Calculated properties

With DFT-HSE06, we obtain for Ag substituting for Zn (AgZn) in wurtzite ZnO (space group P6_3mc, #186) (in its lowest form at each charge) (remark: a doubtful electronic state; it may have changed its form; not checked against measurements) a CTL (+1/0) referenced to the valence band edge, -2% in-plane biaxial strain on (001) of 0.129 eV and a Fermi level above EV at which the stable charge state changes between +1 and 0, for the lowest-energy defect orientation at +1% strain under uniaxial stress along [100] of 0.296 eV.
With rev-vdW-DF2//r2SCAN+rVV10, we obtain for the removal of one surface atom as SiF4(g) on α-quartz SiO2(0001) with 9.7 F per nm², after adsorption of 5.6 HF per nm² (1.44 nm² cell) (remark: not checked against measurements; a rebuilt layer, which a real surface needn't reach; an upper bound) a ΔE_rem (minimum over sites found, any ligands supplied by the surface) of 0.60 eV.
With optB88-vdW//rev-vdW-DF2, we obtain for the reaction Rh(EtCp)(cod)* → Rh(EtCp)* + cod* on Rh(111) precovered with 1.3 (EtCp) per nm² (1.57 nm² cell, cod: 1,5-cyclooctadiene) (remark: the same calculation in rev-vdW-DF2 missed its lab check on clean surfaces' barriers; DFT didn't follow the whole path; the clean surface's value is doubtful) a ΔΔE_TS (covered − clean, each vs. gas phase) of 0.08 eV.
With rev-vdW-DF2, we obtain for the band of the O-H stretch of weakly hydrogen-bonded OH bonded to two Al (one mode per cell) at the reacting site before the step O-MoCl4* + H2O → O-MoCl3(OH)* + HCl (earlier: MoCl5 binds at O-H and loses Cl as HCl) on hydroxylated (0001) surface of α-Al2O3 at a bridging OH coverage of 15.3 nm⁻² (1.4 nm² cell) (remark: not checked against measurements) an IR intensity per cell with the field normal to the surface of 120 km/mol.